Simulation summary

compound  space group  case  theory  electron affinity [eV]  experiment
(11$\bar{2}$0)-oriented MgPbSSe surface  R3m  4.0 Å thick  HSE06@PBE  2.63  -
(110)-oriented rocksalt barium sulfide surface  Fm$\bar{3}$m  11.2 Å thick  revPBE+D3  1.22  BaS (cubic, Fm-3m): electron affinity = 0.84 eV (800 K)